Compound	Symmetry	System	Theory	HSE06 conduction-band effective mass in the light-mass direction [m_e]	me* (HSE06, heaviest direction) [m_e]	m*_DOS,e (HSE06) [m_e]	Assured m*_DOS,e (HSE06) [m_e]	n-type Fermi surface complexity factor Nv*K* from HSE06	Assured electron Fermi-surface complexity factor Nv*K* at the HSE06 level
Al2ZnTe4	I-4	carriers: electrons	a calculation of masses (PBEsol's bands fitted to HSE06's, with spin-orbit coupling)	0.29	0.54	0.43	0.42	1.0	1.0